HISS gives the Mg3HfNi4(1 1 0) surface [P4/mmm] (thickness t = 8.7 Å) a D(E) averaged from about 0.2 eV below to about 0.2 eV above E_F of 0.377 states/eV per atom.
optB88-vdW gives the La3N2S(11-20) surface [P-3m1] (thickness t = 7.6 Å) a D(E) averaged from about 0.2 eV below to about 0.2 eV above E_F of 0.492 states/eV per atom.
DFT-r2SCAN gives CoCuSn4 [P4/mmm] a D(E) averaged from about 0.2 eV below to about 0.2 eV above E_F of 0.392 states/eV per atom.
vdW-DF-cx gives a film, in (110) orientation, of MgZrNi2 (thickness ≈ 9 Å) a D(E) averaged from about 0.2 eV below to about 0.2 eV above E_F of 0.702 states/eV per atom.
DFT-HSE06 gives the Ta7Rh6(10-11) surface [R-3m] (thickness t = 8.8 Å) a D(E) averaged from about 0.2 eV below to about 0.2 eV above E_F of 0.784 states/eV per atom.
DFT-HSE06 gives Ru2Co2CuAl5 [P4/mmm] (remark: doubtful) a D(E) averaged from about 0.2 eV below to about 0.2 eV above E_F of 0.187 states/eV per atom.
r²SCAN+SOC gives the HfTiN(11-20) surface [P3m1] (thickness t = 12.4 Å) a D(E) averaged from about 0.2 eV below to about 0.2 eV above E_F of 0.668 states/eV per atom.
DFT-HSE06 predicts that the CuIn3(0 1 0) surface [P21/m] (thickness t = 15.8 Å) has a D(E) averaged from about 0.2 eV below to about 0.2 eV above E_F of 0.331 states/eV per atom.
v2-sregTM predicts that a film, in (100) orientation, of Ta4Co5 (around 12 Å thick, {110} surface in the parent cubic setting) has a D(E) averaged from about 0.2 eV below to about 0.2 eV above E_F of 0.974 states/eV per atom.
DFT-HSE06 gives a (0001) slab of iron (Fe) [R-3m] (thickness t = 13.5 Å) a D(E) averaged from about 0.2 eV below to about 0.2 eV above E_F of 0.784 states/eV per atom.
BEEF-vdW gives a (1 1 0) slab of scandium monotelluride (ScTe) [P4/nmm] (thickness t = 11.3 Å) a D(E) averaged from about 0.2 eV below to about 0.2 eV above E_F of 0.773 states/eV per atom.
r²SCAN+rVV10 predicts that Au2Cu2SnBi [I4mm] has a D(E) averaged from about 0.2 eV below to about 0.2 eV above E_F of 0.297 states/eV per atom.
DFT-r2SCAN predicts that the (110) surface of InSn [I41/amd] (5.1 Å film) has a D(E) averaged from about 0.2 eV below to about 0.2 eV above E_F of 0.492 states/eV per atom.
BEEF-vdW predicts that the (010) surface of Pt5NiGeSi2 [Amm2] (17.3 Å film) has a D(E) averaged from about 0.2 eV below to about 0.2 eV above E_F of 0.257 states/eV per atom.
DFT-PBEsol gives a (0001) film of Ta5Mo2 (about 13 Å thick ({111} on the underlying cubic axes), with W for the outermost Ta) a D(E) averaged from about 0.2 eV below to about 0.2 eV above E_F of 0.935 states/eV per atom.
DFT-r2SCAN predicts that the Ru2CoCuAl2(1 1 0) surface [P4/mmm] (thickness t = 6.1 Å) (remark: doubtful) has a D(E) averaged from about 0.2 eV below to about 0.2 eV above E_F of 0.714 states/eV per atom.
v2-sregTM gives a film, in (010) orientation, of CaAgGe2 (roughly 8 angstroms thick, using the ordered phase's crystallographic axes, outermost silver atoms replaced by gold) a D(E) averaged from about 0.2 eV below to about 0.2 eV above E_F of 0.458 states/eV per atom.
DFT-r2SCAN predicts that the (001) surface of NbW6Mo5 [Immm] (13.4 Å film) (remark: doubtful) has a D(E) averaged from about 0.2 eV below to about 0.2 eV above E_F of 0.608 states/eV per atom.
DFT-HSE06 gives the CrAu8Ag2(0 1 0) surface [P-1] (thickness t = 9.8 Å) (remark: not the ground state; doubtful) a D(E) averaged from about 0.2 eV below to about 0.2 eV above E_F of 0.216 states/eV per atom.
DFT-PBEsol gives the Fe2Rh3Cu(10-10) surface [P-3m1] (thickness t = 10.8 Å) a D(E) averaged from about 0.2 eV below to about 0.2 eV above E_F of 1.108 states/eV per atom and a spin polarization P close to the Fermi level of 10.25 %.
DFT-PBEsol gives the WC-type ZrSe(11-20) surface [P-6m2] (thickness t = 21.2 Å) a D(E) averaged from about 0.2 eV below to about 0.2 eV above E_F of 0.503 states/eV per atom.
DFT-r2SCAN gives the Fe2Pt3Ni(1 0 1) surface [P4/mmm] (thickness t = 10.4 Å) a D(E) averaged from about 0.2 eV below to about 0.2 eV above E_F of 0.724 states/eV per atom, a spin polarization P close to the Fermi level of -53.65 % and a largest on-site spin moment of 3.375 μ_B.
DFT-r2SCAN gives Y2CuAl3 [P3m1] a D(E) averaged from about 0.2 eV below to about 0.2 eV above E_F of 0.386 states/eV per atom.
DFT-r2SCAN gives the MnPtGe(11-20) surface [P-6m2] (thickness t = 4.2 Å) a D(E) averaged from about 0.2 eV below to about 0.2 eV above E_F of 0.514 states/eV per atom, a spin polarization P close to the Fermi level of -8.05 % and a largest on-site spin moment of 4.148 μ_B.
HSE12s gives the (010) surface of IrNi5Zn6 [Cmmm] (18.3 Å film) a D(E) averaged from about 0.2 eV below to about 0.2 eV above E_F of 0.295 states/eV per atom.
r²SCAN+rVV10 predicts that HfTiNi2 [P21/m] has a D(E) averaged from about 0.2 eV below to about 0.2 eV above E_F of 0.604 states/eV per atom.
DFT-PBEsol gives the (010) surface of Ti2Se3 [P21/m] (3.5 Å film) a D(E) averaged from about 0.2 eV below to about 0.2 eV above E_F of 0.995 states/eV per atom.
DFT-r2SCAN gives the Ru2Ir2CuAl3(11-20) surface [R-3m] (thickness t = 6.3 Å) a D(E) averaged from about 0.2 eV below to about 0.2 eV above E_F of 0.960 states/eV per atom.
r²SCAN+SOC predicts that the YPt2GaGe(1 0 0) surface [P4/nmm] (thickness t = 6.2 Å) has a D(E) averaged from about 0.2 eV below to about 0.2 eV above E_F of 0.539 states/eV per atom.
DFT (LDA) gives RuRh3 [P63/mmc] a D(E) averaged from about 0.2 eV below to about 0.2 eV above E_F of 1.405 states/eV per atom.
DFT-r2SCAN predicts that the Sc3Zn4Al2(0 0 1) surface [C2/m] (thickness t = 7.3 Å) has a D(E) averaged from about 0.2 eV below to about 0.2 eV above E_F of 0.597 states/eV per atom.
HISS gives a film, in (11-20) orientation, of SrAgCu (thickness ~11 Å, Au replacing the outermost Ag atoms) (remark: doubtful) a D(E) averaged from about 0.2 eV below to about 0.2 eV above E_F of 0.343 states/eV per atom.